{"compound": "monoclinic MgPb3S4", "space_group": "C2/m, no. 12", "system": "substitutional Sb impurity at the Mg site, substitution level 1/6", "method": "PBEsol", "cell parameter a [angstrom]": 6.997, "cell parameter along the b axis [angstrom]": 4.005, "unit-cell parameter c [angstrom]": 27.33, "average bond length at the dopant site (6 nearest neighbors) [angstrom]": 2.776, "relative change in volume per atom [%]": 1.143}
{"compound": "orthorhombic Cd2HgSSe2", "space_group": "Cmc2_1, no. 36", "system": "(110) surface plane, 12.8 Å thick film", "method": "r2SCAN+D3(BJ)-ATM", "CBM depth below vacuum [eV]": 4.47}